{"compound": "Ag₂ZnSiSSe₃", "space_group": "Cm", "system": "under biaxial strain of +1.2% in the (001) plane", "method": "PET-OMAD-S (machine-learned potential)", "V/N [Å³ per atom]": 22.9}
{"compound": "Cu₃AgNb₄O₁₂", "space_group": "P1", "system": "at 7.5 GPa", "method": "GGA-PBEsol", "conduction-band effective mass [m0]": 0.93}
{"compound": "ScAgMo2O8", "space_group": "P-3m1", "method": "DD-r2SCANH", "computed band gap Eg [eV]": 6.11}
{"compound": "DyIrAl₂", "space_group": "Cmcm", "method": "r²SCAN", "remark": "not the ground state", "D(E) averaged from about 0.2 eV below to about 0.2 eV above EF [states/eV per atom]": 0.995, "spin polarization around the Fermi energy [%]": -43.70, "largest single-site spin moment (m_max) [Bohr magnetons]": 4.801}
{"compound": "AgInSe₂ (silver indium selenide)", "space_group": "P3m1", "method": "LDA", "remark": "doubtful: the average over energy may be far from the value at the Fermi level itself, and can even change the other way", "D(E) averaged from about 0.2 eV below to about 0.2 eV above EF [states/eV per atom]": 0.192}
{"compound": "BaSrZn₄O₆", "space_group": "C2/m", "method": "rigid-ion Morse (force field)", "remark": "doubtful: it relaxed to a cell whose proportions differ from the given one's by over 8%", "V/N [Å³ per atom]": 13.1}
{"compound": "Mg3Pt2Cd2", "space_group": "R-3m", "system": "on the lattice of Mg3Pt2In2", "method": "HSE", "D(E) averaged from about 0.2 eV below to about 0.2 eV above EF [states/eV per atom]": 0.310, "isotropic shear modulus μ (Hill approximation) [GPa]": 19.53, "Young's modulus (Voigt–Reuss–Hill average) [GPa]": 54.38, "c11 [GPa]": 136.4, "c12 [GPa]": 108.4, "c13 [GPa]": 47.73}
{"compound": "TiPo", "space_group": "P6₃/mmc", "method": "PET-MAD-S 1.6 (machine-learned potential)", "formation energy from the elements [eV atom⁻¹]": -0.02}